Computed values

According to RPBE ΔSCF on r2SCAN+rVV10 geometries, a surface Ir atom (bonded to 9 Ir, and to Cl of the adsorbate; level with the adsorbate-free surface's top heavy atom; one of 6 alike) beside reacted Cl2 (split into 2 × Cl (on Ir)) on Ir(111) (clean surface) (coverage = 0.98/nm2) (remark: other products may be lower) has a core-level Ir 4f7/2 binding energy (from the Fermi level, calibrated to one measured line) of 60.46 eV and a core-level Ir 4f7/2 binding-energy shift (relative to the substrate's own line) of -0.35 eV.